Calculated properties

compound, theory, d(Sc–C) at the transition state for the bond being cleaved [Å], "ν_imag of the transition state (magnitude, slab frozen) [cm⁻¹]", net Bader charge on the adsorbate in the activated complex [e], ZPE difference between transition state and initial state [eV]
dissociation step *Sc(C2H4)Cl2 → *ScCl2 + *C2H4 on the (111) facet of Al3Sc terminated by both Al and Sc, rev-vdW-DF2, 3.10, 62, -0.23, 0.01